surface reaction TiBr2* → TiBr* + Br* on the Al-terminated γ-TiAl(110) surface by RPBE//rev-vdW-DF2 (remark: this method puts whole depositions too far uphill; may include the slab's own magnetism) => reaction energy E_rxn, non-interacting separate adsorbates 0.69 eV
dissociation of adsorbed HI into adsorbed H and I on the Si-terminated (112) surface of tetragonal MoSi2 at an initial oxygen coverage of 14.5 atoms/nm², surface cell area 1.24 nm² by r2SCAN+rVV10//rev-vdW-DF2 (remark: not checked against measurements; the surface itself rearranges; the layer has a lower arrangement that the search missed; may include a further rebuilding of the surface; the products may have a lower form, or attract) => reaction energy E_rxn, non-interacting separate adsorbates -1.50 eV
the reaction Zn(C2H5)2F* + RuOF3* → RuO(C2H5)F3* + Zn(C2H5)F* on Ru(0001) by rev-vdW-DF2 (remark: this method puts whole depositions too far uphill) => reaction energy E_rxn, non-interacting separate adsorbates -0.38 eV
surface reaction CH3C(O)O* + O* ⟶ CH2C(O)O* + OH* on the Mo(111) slab by r2SCAN+rVV10//rev-vdW-DF2 (remark: not checked against measurements) => reaction energy E_rxn, non-interacting separate adsorbates 0.22 eV
the reaction CN* → C* + N* on Si-terminated C54-TiSi2(111) by optB88-vdW//rev-vdW-DF2 (remark: not checked against measurements; the surface itself rearranges) => reaction energy E_rxn, non-interacting separate adsorbates -1.31 eV
the reaction H2* + I* → HI* + H* on Al-terminated Al3Ti(110) by optB88-vdW//rev-vdW-DF2 (remark: not checked against measurements) => reaction energy E_rxn, non-interacting separate adsorbates 1.24 eV
elementary step *Al(CH3)3Cl + *RhCl2 → *Al(CH3)2Cl + *Rh(CH3)Cl2 on the Rh(111) surface by r2SCAN+rVV10//rev-vdW-DF2 (remark: this method puts whole depositions too far uphill; a pose with a barely broken bond is lower; the slab's lower magnetic state isn't used) => reaction energy E_rxn, non-interacting separate adsorbates -1.32 eV
a-Si3N4 with 4.3 NH2/nm² and 4.3 NH/nm², reaction N-H* + MoCl5 → N-MoCl4* + HCl at a full inhibitor layer of 2,2,6,6-tetramethyl-3,5-heptanedione (enol) (bound by Hthd + NH2* → C11H19O2* + NH3; 1.7 per nm²), 1.16 nm² supercell by rev-vdW-DF2//r2SCAN+rVV10 (remark: not checked against measurements; its edge-sharing tetrahedra may be unusually reactive; one patch of a glass that a learned potential made; the by-product is still bonded; the slab has a lower form) => ΔE (separated reactants → intermediate with by-product still attached) 1.04 eV
the reaction cyclo[CH(SiH3)CHCHCHCH]* → (Cp)* + SiH3* on Ni-terminated δ-Ni2Si(100) (axes b < a < c) by optB88-vdW//rev-vdW-DF2 (remark: not checked against measurements) => reaction energy E_rxn, non-interacting separate adsorbates -0.18 eV
H-covered Si(001)-2×1, with its top layer of Ge, reaction H* + H* → H2(g) (recombinative desorption) at the two atoms of one dimer (Ge-H and Ge-H), 2.36 nm² surface cell by rev-vdW-DF2//r2SCAN+rVV10 (remark: not checked against measurements) => overall reaction energy, products separated 1.15 eV, surface reaction energy excluding product desorption 1.08 eV, desorption energy E_des (gaseous product) 0.07 eV
clean Pt(111), reaction Ru(chd)(CO)3 → RuC9H8O3* (in which its Ru-C bond parts; Ru(chd)(CO)3 = tricarbonyl(1,3-cyclohexadiene)ruthenium), 1.07 nm² supercell by optB88-vdW//r2SCAN+rVV10 (remark: not checked against measurements; its electronic state is in doubt) => E(adsorbed products) − E(separated reactants) -2.39 eV
amorphous SiO2 with 4.1 Si-CH3 per nm², etch step (*O)3Si(CH3) + HF(g) + HF(g) → (*O)3SiF + CH4(g) + HF(g) (HF replacing CH3, with a second HF as the proton's relay), at the Si that starts bonded to O at 1.61, O at 1.64, O at 1.66 and C at 1.84 Å, whose 1.84 Å bond breaks, 1.45 nm² cell by HSE06-D3(BJ)//r2SCAN+rVV10 with a ωB97M-V cluster correction (remark: not checked against measurements; may include the release of crowding strain; one patch of a glass that a learned potential made; one site of one small amorphous model) => reaction energy ΔEr (free reactants → free products) -1.61 eV, ΔE (separated reactants → adsorbed products) -2.12 eV, ΔE_des for removal of both gas-phase products 0.50 eV